Calculated properties

optB88-vdW gives hcp Ta in P6₃/mmc, hexagonal (remark: doubtful: it includes the strain energy of another functional's geometry) a total-energy difference E − E_Cccm of 177.6 meV atom⁻¹.